{"compound": "bare monoclinic ZrO2(-111)", "system": "C atom (in C3H9Si; bonded to 3 H and Si; one of 3 alike) of reacted SiMe3Cl (split into C3H9Si (on O) and Cl (on Zr)), coverage 0.75 per nm²", "method": "PBEsol ΔSCF on r2SCAN+rVV10 geometries", "remark": "not checked against measurements; other products may be lower", "core-level C 1s binding-energy shift (relative to C bonded to 3 H and Si in gaseous SiMe3Cl) [eV]": -0.81}
{"compound": "the gas-phase reaction SiMe2(OMe)2 → SiMe2(OMe) + OMe", "method": "ωB97M(2)//PBE0-D3(BJ)", "remark": "not checked against measurements", "bond dissociation enthalpy at 298 K [kJ/mol]": 508.0}
{"compound": "Se–Cl bond in gas-phase SeCl", "method": "B2GP-PLYP-D3(BJ)//ωB97X-D3(BJ)", "remark": "not checked against measurements", "bond dissociation energy at 0 K [eV]": 2.61}
{"compound": "an O vacancy in amorphous In-Ga-Zn oxide (In:Ga:Zn = 5:1:3)", "system": "168-atom sample no. 1", "method": "DD-PBE0 + transition-state theory with r2SCAN prefactors", "remark": "a learned potential made the glass; not checked against measurements; a lower path may be missing", "activation energy of the defect's diffusivity (charge +2, 100 to 400 °C) [eV]": 1.21, "log10 of the diffusivity's Arrhenius prefactor in cm²/s (charge +2, 100 to 400 °C)": -3.0}
{"compound": "β-silicon nitride", "system": "nitrogen vacancy defect neighboring a carbon atom occupying a nitrogen lattice site, charge -1, spin 1/2, on the N site with 3 Si at a mean 1.73 Å and the N site with 3 Si at a mean 1.74 Å, about Cs symmetry, nucleus: Si with 2 N at 1.77 Å and 1 C at 1.78 Å, 3.0 Å from the atom with the most spin", "method": "HSE06 hybrid DFT", "remark": "the isotropic part lacks core polarization", "principal ²⁹Si hyperfine value (smallest in size) [MHz]": -242, "principal ²⁹Si hyperfine value (middle in size) [MHz]": -242, "principal ²⁹Si hyperfine value (largest in size) [MHz]": -283}
{"compound": "interstitial H at the Σ11 (113)[1-10] symmetric tilt grain boundary in fluorite CoSi2", "system": "1.07 solute atoms per nm²", "method": "r2SCAN meta-GGA", "shortest H-Co distance [Å]": 1.52, "shortest H-Si distance [Å]": 1.78, "expansion normal to the boundary, relative to the clean one [Å]": 0.02}
{"compound": "the gas-phase dissociative electron attachment e⁻ + Ta(SH)2 → Ta(SH)⁻ + SH", "method": "PBE0-D3(BJ)//ωB97X-D3(BJ)", "remark": "not checked against measurements; a ground state's spin is unsure", "thermochemical threshold energy at 0 K [eV]": 2.97}
{"compound": "gaseous IrHBr2", "method": "PBE0-D3(BJ)", "Ir-H distance (centre to ligand) [Å]": 1.537, "Ir-Br distance (centre to ligand) [Å]": 2.298, "intrinsic atomic orbital charge on the central Ir [e]": 0.47, "Bader charge on the central Ir [e]": 0.54}
{"compound": "gas-phase dissociative ionization e⁻ + YH(NHMe)2 → YH(NHMe)⁺ + NHMe + 2 e⁻", "method": "CCSD(T)//ωB97X-D3(BJ)", "remark": "not checked against measurements", "thermochemical threshold energy at 0 K [eV]": 9.66}
{"compound": "gas-phase ion-pair formation e⁻ + SiF(OEt) → SiF⁻ + OEt⁺ (rearranged) + e⁻", "method": "PBE0-D3(BJ)//ωB97X-D3(BJ)", "remark": "not checked against measurements", "thermochemical threshold energy at 0 K [eV]": 10.16}
{"compound": "gaseous InMe2(OH)", "system": "name: hydroxodimethylindium", "method": "ωB97M-V//ωB97X-D3(BJ)", "root-mean-square radius of the extra electron's orbital in the relaxed anion [Å]": 2.3}
{"compound": "CCHO* dissociation into HCO* and C* on Ir(111)", "method": "r2SCAN+rVV10//rev-vdW-DF2", "remark": "not checked against measurements", "reaction energy (each species adsorbed separately) [eV]": -0.31}
{"compound": "the gas-phase ligand exchange TaBr5 + AlH3 → TaHBr4 + AlH2Br", "method": "ωB97M-V//ωB97X-D3(BJ)", "Eckart tunneling factor at the highest transition state (100 °C)": 1, "Eckart tunneling factor at the highest transition state (200 °C)": 1, "Eckart tunneling factor at the highest transition state (300 °C)": 1, "Eckart tunneling factor at the highest transition state (400 °C)": 1}
{"compound": "Hf(HI)(NH)I2 adsorbed on HfN(100) exposing both Hf and N atoms", "method": "RPBE//rev-vdW-DF2", "remark": "the same calculation in rev-vdW-DF2 missed its lab check; the program warned about an electronic state", "formation energy (against Hf(s), HI(g), NH3(g) and H2(g)) [eV]": -4.91}
{"compound": "bare Ru(0001)", "system": "reaction Ru(tmm)(CO)3 → Ru(tmm)(CO)2* + CO* (Ru(tmm)(CO)3 = tricarbonyl(trimethylenemethane)ruthenium) at a full inhibitor layer of isopropanol (bound by iPrOH → C3H7O* + ½ H2; 3.8 per nm²), 1.57 nm² cell", "method": "r2SCAN+rVV10", "remark": "not checked against measurements; the inhibitors move aside, over an unknown barrier", "reaction energy (from the separated reactants to the adsorbed products) [eV]": -2.31}
{"compound": "[Sn(NO3)(H2O)3]⁺ in aqueous solution", "system": "seesaw, singlet, ligand bound by 1 O; ligand, in any protonation state: nitrate", "method": "ωB97M-V/SMD//B3LYP-D4 with 12 explicit outer waters", "total intrinsic atomic orbital charge on the outer waters [e]": 0.37}
{"compound": "Pt(111) with 3.7×10¹⁴ cm⁻² Cl adsorbed on the terrace", "system": "etch step *PtCl + *Cl → PtCl2(g) (the Pt is an adatom, and takes Cl from the terrace), A = 1.07 nm² per surface cell", "method": "transition-state theory on rev-vdW-DF2//r2SCAN+rVV10", "remark": "not checked against measurements; a higher saddle may lie on the way; its electronic state is in doubt; the products lie above the transition state; the saddle may be that of another motion", "log10 of the rate constant of crossing the barrier in s⁻¹ (25 °C)": 10.0, "log10 of the rate constant of crossing the barrier in s⁻¹ (250 °C)": 11.1, "log10 of the rate constant of crossing the barrier in s⁻¹ (600 °C)": 11.7}
{"compound": "gaseous PH2(OH)", "system": "name: hydroxyphosphine", "method": "binary-encounter-Bethe (BEB) theory on Hartree-Fock orbitals with an ωB97M-V threshold", "remark": "not checked against measurements", "peak total electron-impact ionization cross section [Å²]": 5.80, "electron energy at the peak of the ionization cross section [eV]": 74}
{"compound": "amorphous form of InGaZnO4", "system": "Zn atom (neighbours O at 1.88, 1.94 and 1.97 Å; nearest metal Zn at 2.95 Å; 2.09 Å from the defect) at an O vacancy (charge +1; the missing O was bonded to 1 In, 1 Ga and 1 Zn; nearest metals In at 1.9 Å, Zn at 2.1 Å, Ga at 2.3 Å, In at 3.0 Å and In at 3.4 Å)", "method": "LAK on r2SCAN geometries", "remark": "not checked against measurements; a learned potential made the glass; it may ionize in a larger cell; the isotropic part lacks core polarization; this form is never the stable one in HSE06", "isotropic ⁶⁷Zn hyperfine coupling [MHz]": 96.0, "principal ⁶⁷Zn hyperfine value (smallest in size) [MHz]": 89.0, "principal ⁶⁷Zn hyperfine value (middle in size) [MHz]": 93.0, "principal ⁶⁷Zn hyperfine value (largest in size) [MHz]": 107}
{"compound": "Al(CH3)3 adsorbed on Al/Ni-terminated NiAl(110) precovered with 3.7 (Cp) per nm²", "system": "1.64 nm² cell", "method": "rev-vdW-DF2", "remark": "it may split as it lands", "Al-C bond length within the adsorbate [Å]": 1.98}
{"compound": "amorphous HfO2 with 6.7 OH per nm²", "system": "HfCl4 adsorbed on a full inhibitor layer of ethanol (bound by EtOH + OH* → C2H5O* + H2O; 5.9 per nm²), 1.19 nm² cell", "method": "ωB97M-V//r2SCAN+rVV10", "remark": "not checked against measurements; one patch of a glass that a learned potential made", "molecular adsorption energy (negative if bound) [eV]": -0.64}
{"compound": "F-43m SiGe host with boron incorporated at 0.926% of the silicon lattice positions (2.2×10²⁰ cm⁻³)", "system": "ordered alloy, neutral dopants in a periodic supercell, undoped r2SCAN lattice parameters, without SOC", "method": "LAK on r2SCAN geometries", "remark": "not checked against measurements", "Fermi level below the valence band edge [eV]": 0.133, "Fermi level below the conduction band edge [eV]": 1.235}
{"compound": "gas-phase reaction Mo2O2Cl6 → 2 MoOCl3", "method": "ωB97M-V//PBE0-D3(BJ)", "remark": "not checked against measurements; a ground state's spin is unsure", "dissociation enthalpy at 298 K [kJ/mol]": 112.3}
{"compound": "reaction CoCp2* → Co(Cp)* + (Cp)* on Al/Co-terminated CoAl(110)", "method": "rev-vdW-DF2", "remark": "this method puts whole depositions too far uphill; the program warned about an electronic state", "reaction energy (each species adsorbed separately) [eV]": -1.50}